First-principles data

| Compound | Space group | System | Functional | Result | experiment |
|---|---|---|---|---|---|
| frankdicksonite (BaF₂) | - | - | r²SCAN+U | formation energy -4.20 eV per atom | formation enthalpy = -1207.1 kJ/mol (298 K) |
| SbAs3Te6 | Cm | - | r²SCAN+rVV10 | formation energy -0.03 eV per atom | - |
| InSiAs | Imm2 | - | AFQMC on cohesion (against r²SCAN+rVV10) | correction by AFQMC to the cohesive energy -0.09 eV per atom | - |
| (101̄0) NaSrP surface | P6̄2m | - | r2SCAN | surface energy 0.78 J/m² | - |
| CaMg3(CO3)4 | R32 | - | r²SCAN+rVV10 | shear modulus 48 GPa; Young's modulus 125 GPa | - |
| Rh₂Cd₅ | Pbam | - | r2SCAN | density 9.65 g/cm³; energy above competing phases -22 meV/atom; cohesive energy 2.52 eV/atom; states at Fermi level 0.40 per eV per atom | - |
| Ca₂Co₂Rh₃B₄ | Fmmm | - | r2SCAN | density 6.59 g/cm³; energy above competing phases 33 meV/atom; cohesive energy 5.48 eV/atom; states at Fermi level 0.38 per eV per atom | - |
| La₂NiGa | Amm2 | - | r²SCAN+rVV10 | magnetic moment 0.00 μB per atom | - |
| BaLa₂Sc₂O₇ | P4₂/mnm | - | HSE06 | computed least direct gap 5.36 eV; density 5.88 g/cm³; energy above competing phases -20 meV/atom | - |
| (112̄1) LaNi₄Ga surface | P6̄m2 | spin-unpolarized | r2SCAN | work function 3.75 eV | - |
| Rb₃AuSn₄ | Pmmn | - | HSEsol | volume 38.3 Å³ per atom | - |
| (101) Fe₅Co₄Ge surface | C2/m | - | r2SCAN | work function 4.83 eV | - |
| (221) Mn₃Pt₅ surface | Cmmm | - | r2SCAN | surface energy 1.78 J/m² | - |
| Ni₃Pd₅ | P4/mmm | - | r2SCAN | magnetic moment 0.55 μB per atom | - |
| xifengite (Fe₅Si₃) | - | - | r2SCAN | magnetisation μ0M in r2SCAN 0.00 T | - |
| Li₄Fe₃GaO₈ | P4̄m2 | - | r²SCAN+U | shear modulus 91 GPa; Young's modulus 224 GPa | - |
| sulvanite-type Cu₃TaSe₄ | - | - | r²SCAN+rVV10 | volume 22.1 Å³ per atom | - |
| Zn2OS | I-42d | - | r2SCAN | relative energy of the α-NaFeO2-type form 317 meV per atom | - |
| Co₁₃Cu₃ | Amm2 | - | r2SCAN | bulk modulus 206 GPa | - |
| SnV₃O₈ | P1 | - | r²SCAN+U | computed band gap 0.95 eV | - |
| KScTe₂ | R3̄m | - | r2SCAN | bulk modulus 33 GPa | - |
| MgBe₂Se₃ | Cmc2₁ | - | r2SCAN | density 3.89 g/cm³; energy above competing phases 34 meV/atom; cohesive energy 3.90 eV/atom | - |
| Mg₂ZnTe₃ | Cmc2₁ | start: HSE06 | derived from G₀W₀@HSE06 | widening of HSE06's gap by G0W0 0.71 eV | - |
| Na₆OTe₂ | P3̄m1 | - | r²SCAN+rVV10 | shear modulus 18 GPa; Young's modulus 45 GPa | - |